First-principles data

Formula, Case, Theory, Remark, "Core-level Hf 4f7/2 binding energy (from the vacuum level of the adsorbate-free surface, calibrated to one measured line) [eV]"
amorphous HfO2 with 6.7 OH per nm², "surface Hf atom (bonded to 6 O, and to N of the adsorbate; 3.2 Å below the adsorbate-free surface's top heavy atom) beside intact adsorbed BuNH2, coverage 0.84 per nm²", r2SCAN ΔSCF on r2SCAN+rVV10 geometries, "its lab check passed, but had no case like this; one small patch, and a learned potential made the glass; its calibration, in a metal, may not carry over; less sure for a transition metal in a compound", 20.73